Calculated properties

reaction Al(N(CH3)2)3Cl* → Al(N(CH3)2)3* + Cl* on Al/Cu-terminated θ-CuAl2(101) by harmonic transition-state theory on optB88-vdW//rev-vdW-DF2 (remark: the same calculation in rev-vdW-DF2 missed its lab check on barriers; the surface itself rearranges) -> log10 k_fwd (s⁻¹) at 200 °C 5.5, log10 k_fwd (s⁻¹) at 300 °C 7.0, log10 k_fwd (s⁻¹) at 400 °C 8.1
alpha-Al2O3 (R-3c), Si on Al's site next to Zn on Al's site, charge -1, spin 1/2, about C1 symmetry, nucleus: Al with 6 O at 1.84 to 1.97 Å, 3.37 Å from the atom with the most spin by HSE06 hybrid DFT (remark: this charge is never the stable one) -> ²⁷Al C_Q 2.62 MHz, asymmetry parameter of the electric-field-gradient (EFG) tensor 0.45, spin density integrated over the atom's Voronoi cell 0.005 electrons, local s-channel spin population (PAW-sphere projection) 0.002 electrons, atomic p spin population ρ_p (PAW sphere) 0.002 electrons, atomic d spin population ρ_d (PAW sphere) 0.001 electrons